First-principles data

With HSE06, we obtain for Mn2FeO3 [Ibam] a mean atomic volume of 13 Å^3/atom.
Calculations on Ca2PdTe [Cmcm] with r2SCAN yield a magnetic moment of 0.0 μ_B/atom.